{"formula": "InPt5As", "sg": "#123", "xc": "DFT-r2SCAN", "mean atomic volume [Å³ per atom]": 16.4}
{"formula": "HfO2: the (−111) surface of monoclinic HfO2 with 2 F and 2 H added, and 1 O removed, structure 64a9ac", "xc": "PBEsol", "energy relative to the initial configuration [eV]": -2.51}
{"formula": "Be2SiAs2I2", "sg": "#115", "xc": "HSE06+D3", "ΔH_f [eV per atom]": -0.40}
{"formula": "elpasolite cesium sodium yttrium fluoride", "xc": "DFT-r2SCAN", "mean atomic volume [Å³ per atom]": 18.4}
{"formula": "BaPdTeO6", "sg": "P312", "xc": "r2SCAN+rVV10", "calculated density [g cm⁻³]": 5.70, "signed distance to the hull of all other phases (positive above) [meV/atom]": -56, "cohesive energy per atom [eV per atom]": 4.48}
{"formula": "Pd2ZrHfCa", "sg": "#107", "xc": "DFT-r2SCAN", "ΔH_f [eV per atom]": -0.60}
{"formula": "AlIn3P4 (thickness 0.7 um, dopant conc. 1E+15 cm-3)", "xc": "DFT-PBEsol", "formation energy relative to the binaries [meV/atom]": 7.5}
{"formula": "TlCuSiTe4", "sg": "I-4", "xc": "r2SCAN+rVV10", "calculated density [g cm⁻³]": 6.29, "signed distance to the hull of all other phases (positive above) [meV/atom]": 55, "cohesive energy per atom [eV per atom]": 3.16}